A nearest-neighbor Mg_In–Mg_In pair in bixbyite indium oxide [Ia-3, No. 206] (charge -1, spin 1/2, on the In site with 6 O at a mean 2.18 Å and the In site with 6 O at a mean 2.19 Å, about C1 symmetry, nucleus: In with 6 O at 2.12 to 2.27 Å, 2.27 Å from the atom with the most spin) was studied in r2SCAN on HSE06 geometries (remark: this charge is never the stable one), where its indium-115 quadrupole coupling constant eQV_zz/h equals 154 MHz and its integrated spin magnetization in the atom's Voronoi volume equals -0.006 electrons. Within HSE06, Re_Ga in InGaZnO4 (IGZO) [P2/m, No. 10] (Ga and Zn ordered in rows, charge +1, spin 3/2, about C1 symmetry, nucleus: In with 6 O at 2.14 to 2.24 Å, 3.64 Å from the atom with the most spin) is found to have an indium-115 quadrupole coupling constant eQV_zz/h of 155 MHz, an EFG asymmetry (V_xx − V_yy)/V_zz of 0.81, an integrated spin magnetization in the atom's Voronoi volume of 0.005 electrons, a s-orbital spin population in the atom's PAW sphere of 0.004 electrons, a N_p↑ − N_p↓ in the atom's PAW sphere of 0.003 electrons and a d-orbital spin population in the atom's PAW sphere of 0.001 electrons. A nearest-neighbor In_Ga–Be_Ga pair in beta-gallium oxide [C2/m, No. 12] (charge +1, spin 1, on the Ga site with 4 O at a mean 1.84 Å and the Ga site with 6 O at a mean 2.00 Å, about C1 symmetry, nucleus: In with 6 O at 2.06 to 2.26 Å, part of the defect, 2.26 Å from the atom with the most spin) was studied in PBEsol on HSE06 geometries, where its indium-115 quadrupole coupling constant eQV_zz/h equals 192 MHz and its integrated spin magnetization in the atom's Voronoi volume equals -0.001 electrons. A nearest-neighbor Sc_Hf–In_Hf pair in monoclinic hafnium oxide (charge -1, spin 1/2, about C1 symmetry, nucleus: In with 7 O at 2.10 to 2.40 Å, part of the defect, 2.4 Å from the atom with the most spin) was studied in DD-PBE0 on HSE06 geometries (remark: a lower, rearranged state exists), where its indium-115 quadrupole coupling constant eQV_zz/h equals 154 MHz and its integrated spin magnetization in the atom's Voronoi volume equals 0.002 electrons. Within HSE06, In_Zr in baddeleyite (zirconia) (charge +1, spin 1, about C1 symmetry, nucleus: In with 6 O at 2.08 to 2.34 Å, part of the defect, 2.21 Å from the atom with the most spin) (remark: a lower, rearranged state exists) is found to have an indium-115 quadrupole coupling constant eQV_zz/h of 131 MHz, an EFG asymmetry (V_xx − V_yy)/V_zz of 0.87, an integrated spin magnetization in the atom's Voronoi volume of -0.003 electrons, a s-orbital spin population in the atom's PAW sphere of -0.008 electrons, a N_p↑ − N_p↓ in the atom's PAW sphere of -0.008 electrons and a d-orbital spin population in the atom's PAW sphere of 0.006 electrons.